Simulation summary

At the r²SCAN level, quaternary Heusler MnCoNiSn [F4̄3m, cubic] shows a density of 8.79 g/cm³, an energy above competing phases of -14 meV/atom, a cohesive energy of 4.18 eV/atom and a states at Fermi level of 0.22 per eV per atom. According to r²SCAN, Zn₃Ga₂Ge₃N₈ [P4̄, tetragonal] has a magnetic moment of 0.00 μB per atom. According to r²SCAN, the (105) surface of Ta2Nb3 [I4/mmm] has a work function of 4.67 eV. According to HSE, LaGaO₃ [Imma, orthorhombic] has a magnetic moment of 0.00 μB per atom. According to HSE06 with spin-orbit coupling where it matters, averaged at 300 K, over all directions, Pb5Te4Se [I4/mmm] has a mean hole mass in HSE06 of 0.07 mₑ. At the HSE level, Bi₈In₄Nb₃ReO₂₈ [P1, triclinic] shows a theoretical band gap of 1.63 eV. At the TASK level, Mg₂CdZn₂Se₅ [Imm2, orthorhombic] shows a theoretical excess of the least direct gap over the band gap in TASK of 0.01 eV. At the DD-RSH-CAM with spin-orbit coupling level, Ga₂Se₃ [P6₁, hexagonal] shows a theoretical excess of the least direct gap over the band gap by DD-RSH-CAM of 0.00 eV.